Calculated properties

Formula; Symmetry; System; Theory; Result; observed
Ti2Bi; I4/mmm, no. 139; spin-unpolarized; r²SCAN; volume 20.4 Å³ per atom; -
Ga4SnO8; C2/m; -; r2SCAN+rVV10; volume 11.4 Å³ per atom; -
Mg2InSbO6; R3, no. 146; -; r²SCAN; "crystallographic density D_x 5.66 g/cm3; ΔE vs. competing phases -3 meV per atom; cohesive energy 4.77 eV atom⁻¹"; Mg2InSbO6 (rhombohedral Mg3TeO6 type, R-3): density = 5.43 g/cm³ (X-ray density)
InAlO3; P63/mmc, no. 194; -; AMSET without the carriers' screening of phonons (r2SCAN's bands fitted to HSE06's, with spin-orbit coupling); "electron mobility at 900 K (AMSET) 19 cm2/V·s; AMSET-calculated power factor (PF) at 900 K, maximised over electron concentration 2.8 μW/(cm K²); n-type Seebeck coefficient S (10¹⁹ cm⁻³, 900 K, AMSET) -262 μV/K; maximum figure of merit zT under electron doping at 900 K using an assumed lattice thermal conductivity 0.20; electron mobility μ_e at 900 K along the second-highest-mobility axis (AMSET) 19 cm2/V·s; intrinsic electron–polar-phonon scattering rate at 900 K 292.5 per ps"; -